Simulation summary

Formula  Symmetry  Theory  Average volume per atom [A^3/atom]
PdCu5Au6  P4/mmm  DFT (r2SCAN)  14.8
SrCoSi  P4/nmm  DFT (r2SCAN)  22.9